We ran r²SCAN on HSE06 geometries on the V(N)–B(Al) center in w-aluminum nitride (charge 0, spin 1/2, about Cs symmetry, nucleus: N with 1 B at 1.62 Å and 3 Al at 1.91 to 1.94 Å, 1.62 Å from the atom with the most spin, mean of 2 alike) and found that its quadrupole coupling eQVzz/h of ¹⁴N is 1.45 MHz and its net spin on the atom (in its Voronoi cell) is 0.033 electrons.
We ran harmonic transition-state theory on rev-vdW-DF2 on the dissociation of adsorbed HCOOH into adsorbed CHOH and O on Cl-precovered Ir(111) (7.8 Cl atoms per nm²) (periodic surface cell of 1.03 square nanometres) (remark: this method missed its lab check on clean surfaces' barriers; the layer rearranges into a higher form than its reference, and a lower one may exist; the search may have missed a lower arrangement of the layer) and found that its log10 of the forward rate constant in s⁻¹ (200 °C) is -6.4, its log10 of the forward rate constant in s⁻¹ (300 °C) is -3.5, its log10 of the forward rate constant in s⁻¹ (400 °C) is -1.5, its log10 of the backward rate constant in s⁻¹ (300 °C, per site at unit coverages) is 6.0 and its log10 of the reaction probability per collision from the gas (300 °C, if the layer doesn't block it) is -16.8.
We ran r²SCAN+rVV10 on potassium adatom on free-standing single-layer 1T-SnSe2 (remark: a shallow level, mostly set by the cell's size; depends on the cell's size; such values missed their lab check) and found that its transition level above valence band (+1/0) is 0.80 eV, its transition level below conduction band (+1/0) is 0.30 eV and its transition level relative to the vacuum level (+1/0) is -5.53 eV.
We ran r²SCAN on an ordered alloy with Si substituting for 1 of 8 N atoms in TiN (titanium mononitride) (Fm-3m, #225) (neutral Ti8N7Si cell of symmetry Fm-3m, in tension along [100], other stresses relaxed) and found that its shortest Ti-N distance (among the unstrained crystal's neighbours, at the highest stress) is 1.97 Å, its longest Ti-N distance (among the unstrained crystal's neighbours, at the highest stress) is 2.51 Å, its shortest Ti-Si distance (among the unstrained crystal's neighbours, at the highest stress) is 2.28 Å and its longest Ti-Si distance (among the unstrained crystal's neighbours, at the highest stress) is 2.58 Å.
When the O(i)–Hf(Zr) center in monoclinic zirconium oxide (charge -1, spin 1/2, about C1 symmetry, nucleus: O with 1 O at 2.04 Å, 1 Hf at 2.08 Å and 2 Zr at 2.15 to 2.21 Å, 2.04 Å from the atom with the most spin) is calculated with PBEsol on HSE06 geometries (remark: this charge is never the stable one), the isotropic ¹⁷O hyperfine coupling a is -36.4 MHz, the axial ¹⁷O hyperfine coupling b (A∥ = a + 2b) is -60.8 MHz, the quadrupole coupling eQVzz/h of ¹⁷O is -3.92 MHz and the net spin on the atom (in its Voronoi cell) is 0.379 electrons.
When the gas-phase protolysis WH2Cp2 + CH3CH2OH → WH2(CH3CH2O)Cp + CpH is calculated with ωB97M-V//ωB97X-D3(BJ), the Eckart tunneling factor at the highest transition state (100 °C) is 3.2, the Eckart tunneling factor at the highest transition state (200 °C) is 2, the Eckart tunneling factor at the highest transition state (300 °C) is 1.6 and the Eckart tunneling factor at the highest transition state (400 °C) is 1.4.
When CH3OH on Ru(10-15) with 0.6 p-cymene nm⁻² preadsorbed (1.69 nm² cell, cymene: p-cymene) is calculated with rev-vdW-DF2 (remark: the search may have missed a lower arrangement of the layer), the shortest bond from adsorbate O to surface Ru is 2.25 Å, the C-H bond length within the adsorbate is 1.10 Å, the C-O bond length within the adsorbate is 1.45 Å and the O-H bond length within the adsorbate is 1.00 Å.
When the nitrogen dangling bond with two N–Si back bonds near the interface between SiO2 and Si3N4 (4.9 Å into the amorphous Si3N4 from interface 1, total charge +1, reaction: N-H → bare N + H on a nearby anion) is calculated with HSE (remark: one path at one site in one model; may include a change elsewhere in the stack; not checked against measurements), the energy of the transition state relative to the neutral passivated site alone and a hole at the valence edge of amorphous Si3N4 is 2.10 eV.
We ran rev-vdW-DF2//r²SCAN+rVV10 on the reaction Al* + B(CH3)3(g) → [1 B in Al's place]* + Al(CH3)3(g) at a top Al atom (originally bonded to 3 O) on bare α-Al2O3(0001) (1.37 nm² cell) (remark: not checked against measurements) and found that its reaction energy of the conversion is 0.68 eV.
When W segregated to the coincidence interface between Rh(111) and TiN(001) (interfacial solute density of one atom per 1.00 nm², 16:11 surface cells in coincidence at 4.3°, TiN side strained by 2.4% and -0.8%) is calculated with r²SCAN (remark: not checked against measurements; an idealized interface, with no sites tried inside the TiN), the segregation energy from a substitutional site in bulk Rh (negative if bound) (most stable site) is -0.13 eV.
When the point defect V(O) in monoclinic InGaZnO4 (IGZO) (P2/m, #10) (Ga/Zn row ordering, q = +1, S = 1/2, O site with 3 In + 1 Zn neighbors (mean distance 2.12 Å), near-Cs symmetry) is calculated with DD-PBE0 on HSE06 geometries (remark: this charge is never the stable one), the net spin on all the Ga atoms is 0.02 electrons, the net spin on all the In atoms is 0.42 electrons, the net spin on all the O atoms is 0.46 electrons and the net spin on all the Zn atoms is 0.10 electrons.
When an O atom (neighbours In at 2.06 Å (which has 4 O), In at 2.21 Å (5 O), In at 2.21 Å (6 O), In at 2.37 Å (6 O); 2.76 Å from the defect) at an O vacancy (charge +2; the missing O was bonded to 4 In; nearest metals In at 2.2 Å, In at 2.4 Å, In at 2.5 Å, In at 2.5 Å and In at 3.0 Å) in amorphous oxide with a metal composition of In:Ga:Zn = 3:2:1 is calculated with HSE06 ΔSCF on r²SCAN geometries (remark: not checked against measurements; a learned potential made the glass; without the cell's charged background, about 0.2 eV higher per unit of positive charge), the core-level O 1s binding-energy shift (relative to its element's mean in the defect-free film) is 0.55 eV.
When a Cl atom (bonded to C; one of 4 alike) of gaseous carbon tetrachloride (CCl4) (isolated molecule) is calculated with all-electron r²SCAN ΔSCF on r²SCAN+rVV10 geometries, the core-level Cl 2p3/2 binding-energy shift (relative to Cl bonded to H in gaseous HCl) is -0.48 eV.
When the first transition state in the aqueous cleavage of the Si-O bond of Si(CH3)F2-OSiH3 (a cluster model of a low-k organosilicate) by water (helped by H3PO4) (3 further explicit waters, etchant at 1 mol/L, associative path; at this point: Si-O forms) is calculated with ωB97M-V/SMD//B3LYP-D4, the Si-O Wiberg bond order (bond to the leaving group) is 0.72, the intrinsic atomic orbital charge on the central Si is 1.90 e, the intrinsic atomic orbital charge on the leaving O is -1.00 e and the Si-O Wiberg bond order (forming bond) is 0.20.
When an O atom (neighbours Ga at 1.84 Å (which has 4 O), Ga at 1.86 Å (4 O), In at 2.16 Å (5 O); 3.61 Å from the defect) at an O vacancy (charge +2; the missing O was bonded to 1 In and 2 Ga; nearest metals Ga at 1.8 Å, In at 1.9 Å, Ga at 2.9 Å, Ga at 3.2 Å and In at 3.7 Å) in amorphous ternary oxide containing indium and gallium in a mole ratio of 1 to 1 is calculated with LAK with a full core hole on r²SCAN geometries (remark: such values missed their lab check; a learned potential made the glass), the shift of the onset of the O K-edge absorption (relative to the same atom without the defect) is 0.60 eV and the shift of the centroid of the O K-edge absorption (relative to the same atom without the defect) is -0.15 eV.
We ran HSE06-D3//r²SCAN+rVV10 on SiMe3(NHSiMe3) adsorbed on Si(111), with one Cl on each top Si atom (molecular adsorption, coverage 0.87 nm⁻²) (remark: not checked against measurements) and found that its adsorption energy (negative if bound) is -0.55 eV.